Formula  Space group  System  Method  Remark  E_f [eV]
Ti5Zn2Ga5  C2/m  neutral Ti vacancy (next to 6 Ga, 2 Ti and 4 Zn), 36-atom cell, from the pure elements  optPBE-vdW  doubtful: it includes the strain energy of another functional's geometry  1.79